Calculated properties

| formula | system | functional | remark | result |
|---|---|---|---|---|
| an O vacancy near the interface of amorphous HfO2 on amorphous Al2O3 | 1.9 Å into the amorphous Al2O3 from interface 1 | HSE06 | one site in one model; a lower structure may be missing; this method missed its lab check | transition level above valence band of amorphous HfO2 (+2/0) 3.89 eV |
| O vacancy decorated with 2 F atoms near the amorphous HfO₂/amorphous SiO₂ interface | 2.7 Å into the amorphous HfO2 from interface 1 | r2SCAN | one site in one model; one charge is only metastable; the glass itself may hold the carrier; includes a wider rearrangement of the stack; the same calculation in HSE06 missed its lab check | transition level above valence band of amorphous HfO2 (+1/0) -0.83 eV |